Computed values

MgY₂Pd₃Al₄ (P4̄m2), neutral missing aluminum atom (site 3 of 3), periodic cell with 30 atoms
functional: HSE
density of states within about 0.4 eV of the Fermi level: 0.484 states/eV per atom